- amorphous phase of InGaZnO₄ (270 K/ps quench), Zn atom (bonded to 6 O; 3.84 Å from the defect) at an O vacancy holding two H (charge 0; as two H on metals; the missing O was bonded to 1 In, 1 Ga and 2 Zn; nearest metals Ga at 1.8 Å, Zn at 2.0 Å, In at 2.2 Å, Zn at 2.3 Å and In at 3.6 Å): r2SCAN meta-GGA (remark: such values missed their lab check; a learned potential made the glass) quadrupole coupling C_Q of ⁶⁷Zn -15.0 MHz, field-gradient asymmetry η 0.60